First-principles data

Task: estimate the r2SCAN+rVV10//rev-vdW-DF2 result for the reaction CNH2* → NH2* + C* on Si-terminated CoSi2(111) (remark: the same calculation in rev-vdW-DF2 missed its lab check).
Answer: activation barrier relative to the adsorbed reactant 1.69 eV

Q: What does optB88-vdW//rev-vdW-DF2 give for CCHCHCO(ads) → CCHCHC(ads) + O(ads) on the Rh(211) surface (remark: the same calculation in rev-vdW-DF2 missed its lab check)?
A: The activation barrier relative to the adsorbed reactant is 1.05 eV.

Task: estimate the rev-vdW-DF2 result for the reaction Ru(PhEt)(chd)* → Ru(cyclo[CH2CHCHCHCHCH])(PhEt)* + H* on Ru(0001) precovered with 1.3 PhEt per nm² (1.59 nm² cell, PhEt: ethylbenzene, chd: 1,3-cyclohexadiene) (remark: this method missed its lab check on clean surfaces' barriers).
Answer: activation barrier relative to the adsorbed reactant 0.72 eV and coverage-induced shift of the transition-state energy from its clean-surface value, both relative to the gas phase 0.23 eV

Task: estimate the optB88-vdW//rev-vdW-DF2 result for CCCCC(ads) → CCC(ads) + C2(ads) on Al₃Ti(110) with Al termination (remark: the same calculation in rev-vdW-DF2 missed its lab check).
Answer: activation barrier relative to the adsorbed reactant 1.04 eV

Task: estimate the r2SCAN+rVV10//rev-vdW-DF2 result for the splitting of adsorbed Al(CH₃CH(CH₂)CH₃)3I into surface-bound Al(CH₃CH(CH₂)CH₃)3 and one iodine adatom on the aluminum-terminated (110) face of Al₃Ta (remark: the same calculation in rev-vdW-DF2 missed its lab check; only an estimate, as no saddle converged).
Answer: activation barrier relative to the adsorbed reactant 0.43 eV

Task: estimate the r2SCAN+rVV10//rev-vdW-DF2 result for the reaction CH2CHCC* → CHCHCC* + H* on Cu(111) (remark: the same calculation in rev-vdW-DF2 missed its lab check).
Answer: activation barrier relative to the adsorbed reactant 0.99 eV

Task: estimate the optB88-vdW//rev-vdW-DF2 result for dissociation of adsorbed SiCH₂CHCH₂ into adsorbed CH₂CHCH₂ and an adsorbed Si atom on Ni-terminated δ-Ni₂Si(100) (axes b < a < c) (remark: the same calculation in rev-vdW-DF2 missed its lab check).
Answer: activation barrier relative to the adsorbed reactant 0.99 eV

Q: What does rev-vdW-DF2 give for splitting of chemisorbed CCN into adsorbed C2 and a nitrogen adatom on Si-terminated NiSi₂(111) (remark: this method missed its lab check; the surface itself rearranges; a much lower path may exist)?
A: The activation barrier relative to the adsorbed reactant is 2.09 eV.